Computed values

KBeSb in P$\bar{6}$m2
functional: r2SCAN meta-GGA
ionisation energy of a hydrogen-like donor: 103.81 meV
effective donor Bohr radius a$_{D}$: 7.5 Å
static dielectric constant for point-charge screening: 9.2